Computed values

According to r2SCAN, an O atom (bonded to 1 In and 2 Ga; 2.72 Å from the defect) at interstitial H (charge +1; as a hydroxyl; nearest metals In at 2.7 Å, In at 2.7 Å, Ga at 2.9 Å, In at 3.6 Å and Ga at 4.0 Å) in amorphous InGaZnO$_{4}$ with a low mass density of 5.53 g cm⁻³ (remark: not checked against measurements; a learned potential made the glass; without the cell's charged background, about 0.2 eV higher per unit of positive charge; with the core hole its sign may differ) has an O 1s binding energy shift without final-state effects, relative to the O average in the defect-free film of -0.22 eV and an O 1s binding energy shift in the initial-state approximation, relative to the same atom without the defect of -0.31 eV.